Within DFT (PBEsol), Fe3Cu3Sn2 (P-6m2) is found to have a magnetic moment per atom of 0.90 μ_B/atom. Within DFT (LDA), MnP2O7 (P63/m) (spins alternating (0001) planes) is found to have a magnetic moment per atom of 0.00 μ_B/atom. Within DFT (PBEsol), VNbO4 (Pbcn) is found to have a magnetic moment per atom of 0.33 μ_B/atom. Cu3Co (Fm-3m) (on the lattice of Cu3Al) was studied in DFT (PBEsol), where its magnetic moment per atom equals 0.37 μ_B/atom. Within DFT (PBE), Cs2Ni2Cl3I3 (Cm) (-0.5% uniaxial strain along [001]) is found to have a magnetic moment per atom of 0.40 μ_B/atom. Within r2SCAN+rVV10, SrBaRu2O6 (I-42m) is found to have a magnetic moment per atom of 0.41 μ_B/atom. Within DFT (PBE), CdNiO2 (Fd-3m) is found to have a magnetic moment per atom of 0.50 μ_B/atom. Eu2HgCd (Fm-3m) was studied in DFT (LDA), where its magnetic moment per atom equals 3.61 μ_B/atom. LiAgNiF4 (P4122) was studied in PBE+U, where its magnetic moment per atom equals 0.29 μ_B/atom. Within DFT (PBEsol), MnFeAlAs (P21) (+2% uniaxial strain along [100]) is found to have a magnetic moment per atom of 0.78 μ_B/atom. Within DFT (PBEsol), Ni3Pt (Pm-3m) (on the lattice of Ni3Fe) is found to have a magnetic moment per atom of 0.46 μ_B/atom. Experimentally, unstrained Ni3Pt (Cu3Au type (L1_2), ordered, Pm-3m) has a saturation moment per atom of 0.38 μB (annealed, ordered; extrapolated to 0 K). Within DFT (PBEsol), MgCu3O4 (Amm2) is found to have a magnetic moment per atom of 0.14 μ_B/atom. Bi2RuFeO6 (R3) (-1.6% uniaxial strain along [0001]) was studied in DFT (r2SCAN), where its magnetic moment per atom equals 0.60 μ_B/atom. Within DFT (LDA), CuZn3O4 (C2/m) (-1.5% biaxial strain in the (001) plane) is found to have a magnetic moment per atom of 0.10 μ_B/atom. Within DFT (PBEsol), Ca2MgNiO6 (P4/mmm) is found to have a magnetic moment per atom of 0.25 μ_B/atom. Within DFT (r2SCAN), LaTiAl2O6 (R32) (on the lattice of LaYAl2O6) is found to have a magnetic moment per atom of 0.10 μ_B/atom. MnAl (Pm-3m) was studied in HSEsol, where its magnetic moment per atom equals 1.70 μ_B/atom. Within DFT (PBEsol), Ca2CrO4 (I4/mmm) (-1.5% biaxial strain in the (001) plane) is found to have a magnetic moment per atom of 0.27 μ_B/atom. Within DFT (PBE), an isolated sheet of VTe2 is found to have a magnetic moment per atom of 0.30 μ_B/atom. cubic Cs2NaFeF6 was studied in DFT (PBE), where its magnetic moment per atom equals 0.50 μ_B/atom. Fe5Co3 (C2/m) (+2.4% biaxial strain in the (001) plane, other dimensions held) was studied in DFT (PBEsol), where its magnetic moment per atom equals 2.26 μ_B/atom. Within DFT (PBE), VRhAl (P-62m) is found to have a magnetic moment per atom of 0.00 μ_B/atom. Within r2SCAN+rVV10, inverse Heusler Mn2CoAl is found to have a magnetic moment per atom of 2.01 μ_B/atom. When it is measured, the saturation moment per atom is 0.487 μB (inverse Heusler, arc-melted). FeGaAlO4 (Imma) was studied in DFT (r2SCAN), where its magnetic moment per atom equals 0.00 μ_B/atom. Within PBE+U, SrLaFeO4 (Cmcm) is found to have a magnetic moment per atom of 0.00 μ_B/atom. γ-Fe was studied in DFT (PBE), where its magnetic moment per atom equals 1.07 μ_B/atom. Experiment gives Fe (fcc, Fm-3m) a saturation moment per atom of 2.5 μB (film, metastable fcc, epitaxial, high-spin, lattice constant 3.65 A). Within DFT (PBEsol), Sr2HfRuO6 (C2/m) is found to have a magnetic moment per atom of 0.20 μ_B/atom. Within r2SCAN+rVV10, Fe6SnPb2Si3 (P3m1) (on the lattice of Fe6SnGe2Si3) is found to have a magnetic moment per atom of 0.87 μ_B/atom. Within DFT (PBE), FeNiGe (P63/mmc) (+1.6% biaxial strain in the (11-20) plane) is found to have a magnetic moment per atom of 0.80 μ_B/atom. Ba5Nb2V2O15 (P-3m1) was studied in PBE+U, where its magnetic moment per atom equals 0.00 μ_B/atom. NaCoO2 (Pmmn) was studied in SCAN, where its magnetic moment per atom equals 0.50 μ_B/atom. Within hybrid DFT (HSE06), MnSe (I-4m2) (+1% biaxial strain in the (110) plane) is found to have a magnetic moment per atom of 0.00 μ_B/atom.